First-principles data

| crystal | symmetry | system | method | remark | result |
|---|---|---|---|---|---|
| HfN2Nb | P4/mmm, no. 123 | constrained to the HfZrN2 lattice | DFT-PBEsol | - | N(E) within ~0.2 eV of EF 0.458 states/eV per atom; GH 137.3 GPa; Young's modulus E in the Hill approximation 345.8 GPa; elastic modulus C11 415.2 GPa; elastic modulus C12 202.6 GPa; elastic modulus C13 102.2 GPa |
| hcp rhenium | - | - | DFT (LDA) | - | N(E) within ~0.2 eV of EF 0.834 states/eV per atom; average band velocity magnitude at EF 5.761 10⁵ m/s |
| AsErLaP | R3m, no. 160 | - | DFT-PBE | doubtful | N(E) within ~0.2 eV of EF 0.885 states/eV per atom; spin polarisation near the Fermi level -66.49 % |
| A15 niobium-germanium | - | - | DFT-PBE | - | N(E) within ~0.2 eV of EF 1.426 states/eV per atom |